First-principles data

Q: What does LDA give for AgIn (space group C2/m) (-2.4% biaxial strain in the (001) plane)?
A: The density of states within about 0.2 eV of the Fermi level is 0.303 states/eV per atom and the mean Fermi velocity is 12.33 10⁵ m/s.

Task: estimate the GGA-PBEsol result for HfPdNi2Ge2 (space group P4mm) (under +2.4% shear between [100] and [001]).
Answer: density of states within about 0.2 eV of the Fermi level 0.984 states/eV per atom, energy relative to the unstrained cell 0.431 meV/atom and shear stress 0.455 GPa

Task: estimate the WC result for a sheet of FeCl2.
Answer: density of states within about 0.2 eV of the Fermi level 0.805 states/eV per atom, spin polarisation near the Fermi level -100 % and largest spin moment on one atom 3.482 μB

Q: What does MS2 give for SrCuSb (space group P6_3/mmc) (uniaxial [0001] strain of +2%) (remark: doubtful)?
A: The density of states within about 0.2 eV of the Fermi level is 0.109 states/eV per atom.